cubic aluminum arsenide [F-43m, #216], Zr substituting for Al at the (110) antiphase boundary, translated along the interface relative to the ideal geometry, total charge +1 by r2SCAN -> nearest-neighbor distance of Zr on the site nearest the fault plane 2.591 angstrom, d_NN(Zr) far from the fault 2.59 angstrom